| Compound | Symmetry | System | Functional | Remark | Result |
|---|---|---|---|---|---|
| clean Ru(0001) | - | dicarbonyl(cyclopentadienyl)cobalt adsorbed on a full inhibitor layer of bis(dimethylamino)dimethylsilane (bound by SiMe2(NMe2)2 → SiC6H17N2* + ½ H2; 1.9 per nm²), less one molecule per cell,, 1.57 nm² periodic slab model | optB88-vdW//r2SCAN+rVV10 | not checked against measurements | molecular adsorption energy (negative if bound) -2.90 eV |
| thiophene adsorbed on TiN(111), with a full layer of O in the places of the next N, and H on one O in three | - | coverage 1.08 per nm², intact | rev-vdW-DF2 | not checked against measurements; an idealized termination | adsorption energy (negative if bound) -0.47 eV |
| gas-phase dissociative electron attachment e⁻ + Zr(CH2SiMe3)Cl3 → ZrCl3 + CH2SiMe3⁻ | - | - | r2SCAN-D4//ωB97X-D3(BJ) | not checked against measurements | thermochemical threshold energy at 0 K 2.33 eV |
| amorphous 4:1:1 indium-gallium-zinc oxide | - | O atom (bonded to 4 In; 2.76 Å from the defect) at an O vacancy (charge 0; the missing O was bonded to 3 In and 1 Zn; nearest metals In at 1.9 Å, In at 2.0 Å, In at 2.4 Å, Zn at 2.7 Å and Ga at 3.6 Å) | HSE06 on r2SCAN geometries | such values missed their lab check; a learned potential made the glass; it may ionize in a larger cell | quadrupole coupling C_Q of ¹⁷O -2.63 MHz |
| 4H-SiC | P63mc | C on Si's site next to a vacancy of Si, 4H polytype, charge -1, spin 3/2, on the hexagonal site of Si and the quasi-cubic site of Si, about Cs symmetry, nucleus: C with 1 C at 1.69 Å and 3 Si at 1.93 to 1.94 Å, 2.73 Å from the atom with the most spin | hybrid DFT (HSE06) | - | isotropic ¹³C hyperfine coupling a 12.3 MHz; axial ¹³C hyperfine coupling b (A∥ = a + 2b) -0.80 MHz; net spin on the atom (in its Voronoi cell) 0.067 electrons; net s spin on the atom (in its PAW sphere) 0.006 electrons; net p spin on the atom (in its PAW sphere) 0.039 electrons |
| oxygen interstitial (O_i) in a-In-Ga-Zn-O with In:Ga:Zn = 10:1:1 | - | site that forms a peroxide in charge state 0, with one O bonded to In at 2.12 Å and Ga at 2.15 Å and the other to In at 2.17 and 2.18 Å | DD-PBE0 | a learned potential made the glass; not checked against measurements, and a related check on crystals missed; a single hole may be bound too weakly; one site in one model; a lower form of another sort isn't counted | transition level below conduction band (0/-1) 0.58 eV; transition level below conduction band (-1/-2) 1.29 eV; transition level above valence band (0/-1) 2.12 eV; transition level above valence band (-1/-2) 1.41 eV |
| gas-phase reaction Mo(OH)4 → Mo(OH)3 + OH | - | - | r2SCAN-D4//PBE0-D3(BJ) | not checked against measurements | bond dissociation enthalpy at 298 K 358.1 kJ/mol |
| Mg substituting for Ga, with H added, near the a-Al<sub>2</sub>O<sub>3</sub>/a-InGaZnO<sub>4</sub> interface | - | at a depth of 2.3 Å in amorphous InGaZnO<sub>4</sub> from interface 1 | hybrid DFT (HSE06) | one site in one model; not checked against measurements | binding energy (positive if bound) relative to a free H atom (charge 0 before and after) 5.20 eV; binding energy (positive if bound) relative to a free H atom (Fermi level at the CBM of amorphous InGaZnO4) 3.69 eV |
| gaseous YCl2(NCMe) | - | name: (acetonitrile)dichloroyttrium | ωB97M-V//ωB97X-D3(BJ) | not checked against measurements | adiabatic ionization energy 5.64 eV |
| Hf<sub>0.5</sub>Zr<sub>0.5</sub>O<sub>2</sub> in the tetragonal P42/nmc structure with Sc replacing 12.5% of the cations, charge-balanced by vacancies on 3.12% of the O sites | - | epitaxially strained to the (111) plane of the polar phase at 0% biaxial strain, in its own lowest-energy orientation, single Hf<sub>14</sub>Zr<sub>14</sub>Sc<sub>4</sub>O<sub>62</sub> SQS | DFT (r2SCAN) | not checked against measurements | shortest edge of the pseudocubic cell 5.073 Å; middle edge of the pseudocubic cell 5.077 Å; longest edge of the pseudocubic cell 5.168 Å |
| amorphous SiO<sub>2</sub> surface with an OH density of 4.1 nm⁻² | - | reaction O-H* + Ru(EtCp)2 → O-Ru(EtCp)* + EtCpH (Ru(EtCp)2 = bis(ethylcyclopentadienyl)ruthenium) at a full inhibitor layer of butanoic acid (bound by nPrCOOH + OH* → C4H7O2* + H2O; 3.4 per nm²), less one molecule per cell,, A = 1.45 nm², P = 10 Pa | transition-state theory on rev-vdW-DF2//r2SCAN+rVV10 | not checked against measurements; an unconfirmed saddle; one patch of a glass that a learned potential made; the separated products may be too high; the slab has a lower form; with estimated vibrations | log10 of the net rate per site in s⁻¹, ignoring competing reactions (150 °C) -18.7; log10 of the net rate per site in s⁻¹, ignoring competing reactions (250 °C) -15.8; log10 of the net rate per site in s⁻¹, ignoring competing reactions (350 °C) -13.7 |
| AlN | P63mc | wurtzite structure, in tension along [0001], other stresses relaxed | DFT (r2SCAN) | - | transverse strain (perpendicular to the load and to [2-1-10], at 15% tensile strain) -1.3 %; transverse strain (perpendicular to the load and to [2-1-10], at 15.8% tensile strain) -1.3 %; transverse strain (perpendicular to the load and to [2-1-10], at 17.5% tensile strain) -1.2 %; transverse strain (perpendicular to the load and to [2-1-10], at 20% tensile strain) -1.0 % |
| NCCN(ads) → CCN(ads) + N(ads) on the Rh(111) surface | - | - | rev-vdW-DF2 | this method missed its lab check | activation barrier from the adsorbed reactant 0.72 eV |
| Si–Si bond oxidation in SiH<sub>2</sub>(OH)-Si(OH)<sub>3</sub> (Si cluster model) by aqueous HO<sub>2</sub>⁻ | - | extra explicit H2O: 3, etchant: 1 mol/L, reaction type: multistep oxidation | r2SCAN-D4/SMD//B3LYP-D4 | this method missed its lab check; the change with temperature is unreliable | log10 of the Eyring rate per bond in s⁻¹ (80 °C, 1 mol/L of etchant) 9.8 |
| the gas-phase dissociation Ga(CH2tBu)Cl2 → Ga(CH2tBu)Cl + Cl | - | - | PBE0-D3(BJ)//ωB97X-D3(BJ) | not checked against measurements | bond dissociation energy at 0 K 4.30 eV |
| amorphous HfO2 with 6.7 OH per nm² | - | tetrakis(dimethylamido)hafnium adsorbed on a full inhibitor layer of hexamethyldisilazane (bound by SiMe3(NHSiMe3) + H* → SiC3H9* + SiC3H11N; 2.5 per nm²), 1.19 nm² cell | r2SCAN+rVV10 | not checked against measurements; one patch of a glass that a learned potential made | molecular adsorption energy (negative if bound) -0.81 eV |
| bare W(110) | - | SiH2I2 adsorbed on a full inhibitor layer of (dimethylamino)trimethylsilane (bound by SiMe3(NMe2) → SiC5H14N* + ½ H2; 2.0 per nm²), 1.48 nm² cell | rev-vdW-DF2//r2SCAN+rVV10 | not checked against measurements | molecular adsorption energy (negative if bound) -0.39 eV |
| wurtzite zinc(II) oxide | - | Al<sub>Zn</sub>-Sn<sub>Zn</sub> pair, charge +1, atom: Sn with 4 O at 2.11 to 2.39 Å, part of the defect | r2SCAN ΔSCF | such values missed their lab check, which had only other elements | core-level Sn 3d binding-energy shift (relative to Sn on Zn's site at charge +2) -1.93 eV; initial-state part of the Sn 3d shift (relative to Sn on Zn's site at charge +2) -1.46 eV; final-state (screening) part of the Sn 3d shift (relative to Sn on Zn's site at charge +2) -0.47 eV |
| gaseous In(allyl)Me | - | name: (allyl)(methyl)indium | ωB97X-D3(BJ) | - | Hirshfeld charge on the In atom 0.37 e; Hirshfeld charge on the allyl ligand -0.18 e; Hirshfeld charge on the methyl ligand -0.18 e; Hirshfeld spin population on the In atom 0.66; Hirshfeld spin population on the allyl ligand 0.19; Hirshfeld spin population on the methyl ligand 0.15 |
| diamond cubic Si | Fd-3m | In on Si's site next to a vacancy of Si, charge -2, spin 1/2, about C2h symmetry, nucleus: In with 6 Si at 2.81 to 2.83 Å, part of the defect, 2.83 Å from the atom with the most spin | hybrid DFT (HSE06) | - | net spin on the atom (in its Voronoi cell) -0.008 electrons; net s spin on the atom (in its PAW sphere) -0.014 electrons; net p spin on the atom (in its PAW sphere) -0.029 electrons; net d spin on the atom (in its PAW sphere) 0.046 electrons |
| gaseous IrCp2 | - | name: bis(cyclopentadienyl)iridium | ωB97M-V//ωB97X-D3(BJ) | - | C 2p share of the orbital emptied by vertical ionization 52 %; Ir 5d share of the orbital emptied by vertical ionization 44 %; root-mean-square radius of the orbital emptied by vertical ionization 2.1 Å |
| bare bixbyite In<sub>2</sub>O<sub>3</sub>(111) surface | - | reaction InCl3* + N2H4(g) → InCl3(N2H4)* at a top In atom (originally bonded to 5 O), in-plane supercell area: 1.78 nm2 | HSE06-D3(BJ)//r2SCAN+rVV10 | not checked against measurements; a state may be metastable; the last uptake includes an O atom's return to its site | reaction energy of the ligand's uptake -1.28 eV |
| interstitial H in amorphous InGaZnO4 (cooled at 3 K/ps) | - | charge +1, as a hydroxyl whose O is bonded to In at 2.19 Å, In at 2.21 Å, In at 2.25 Å, with the next O 1.49 Å from H | DFT (r2SCAN) | a learned potential made the glass; this method's wavenumbers just missed their lab check | harmonic O-H stretch wavenumber 2608 cm-1; O-H bond length 1.021 Å; Bader charge of H 0.63 e |
| single Cr atom adsorbed on a suspended 2H-MoTe<sub>2</sub> monolayer | - | - | hybrid DFT (HSE06) | the same atoms are lower as another defect; such values missed their lab check | transition level above valence band (+1/0) 0.89 eV; transition level below conduction band (+1/0) 0.68 eV; transition level relative to the vacuum level (+1/0) -4.33 eV |
| amorphous gallium zinc oxide with an atomic Ga:Zn ratio of 1:1 | - | Zn atom (neighbours O at 1.92, 1.95 and 1.96 Å; H at 1.63 Å; nearest metal Zn at 2.99 Å; 1.63 Å from the defect) at an O vacancy holding two H (charge +2; as one H on metal and a hydroxyl; the missing O was bonded to 2 Ga and 1 Zn; nearest metals Ga at 1.7 Å, Ga at 2.1 Å, Zn at 2.2 Å, Zn at 3.3 Å and Zn at 3.5 Å) | DFT (r2SCAN) | not checked against measurements; a learned potential made the glass; without the cell's charged background, about 0.2 eV higher per unit of positive charge; with the core hole its sign may differ | initial-state Zn 1s binding-energy shift (relative to its element's mean in the defect-free film) 0.83 eV; initial-state Zn 1s binding-energy shift (relative to the same atom without the defect) 0.74 eV |
| gaseous n-C3F7 | - | name: heptafluoropropyl radical | ωB97X-D3(BJ) | - | least positive Hirshfeld charge on one F atom -0.06 e; most positive Hirshfeld charge on one F atom -0.04 e; least positive Hirshfeld charge on one C atom 0.09 e; most positive Hirshfeld charge on one C atom 0.19 e; lowest Hirshfeld spin population on one F atom 0.00; highest Hirshfeld spin population on one F atom 0.12 |
| NiAs2 | Pbca | r2SCAN structure, axes a < b < c | LAK + Boltzmann transport with a constant mean free path | not checked against measurements | transverse orbital magnetoresistance Δρ/ρ (averaged over three axes, with field times mean free path at 100 T nm) 3.5 %; transverse orbital magnetoresistance Δρ/ρ (averaged over three axes, with field times mean free path at 1000 T nm) 110 %; longitudinal orbital magnetoresistance Δρ/ρ (averaged over three axes, with field times mean free path at 100 T nm) 0.85 %; longitudinal orbital magnetoresistance Δρ/ρ (averaged over three axes, with field times mean free path at 1000 T nm) 12 % |
| gas-phase dissociative ionization e⁻ + InCl(OMe) → In(OMe) + Cl⁺ + 2 e⁻ | - | - | PBE0-D3(BJ)//ωB97X-D3(BJ) | not checked against measurements | thermochemical threshold energy at 0 K 15.06 eV |
| Mo(110) with half a monolayer of O adsorbed at three-fold hollows in a (2×1) pattern | - | surface Mo atom (bonded to 2 O and 10 Mo, and to N of the adsorbate; 0.9 Å below the adsorbate-free surface's top heavy atom) beside intact adsorbed NMe3, adsorbate coverage of 0.89 per nm² | r2SCAN+rVV10 | - | shortest bond length Mo-O 2.06 Å; longest bond length Mo-O 2.07 Å; shortest bond length Mo-Mo 2.57 Å; longest bond length Mo-Mo 3.31 Å; bond length Mo-N (to the adsorbate) 2.64 Å |
| dangling bond on an O atom bonded to two Al, near the interface between amorphous Al<sub>2</sub>O<sub>3</sub> and 1L MoS<sub>2</sub> | - | at a depth of 2.1 Å in amorphous Al<sub>2</sub>O<sub>3</sub> from interface 2 | r2SCAN+rVV10 | one site in one model; shallow levels aren't counted | stable charge across the gap of monolayer MoS2 -1 e |
| copper | Fm-3m | (111) cleavage through a layer of substitutional Ag on Cu sites, Γ_Ag = 4.52 nm⁻² (1 per 4 primitive 2D cells), cell charge q = 0, cleaved between atomic planes spaced by 2.06 Å | RPBE on rescaled r2SCAN geometries | not checked against measurements | relaxed work of separation (both faces together) 1.899 J/m² |
| CH<sub>2</sub>NC adsorbed on the N termination of epsilon-TaN(10-11) | - | - | r2SCAN+rVV10//rev-vdW-DF2 | the same calculation in rev-vdW-DF2 missed its lab check | formation energy (against CH4(g), NH3(g) and H2(g)) 2.01 eV |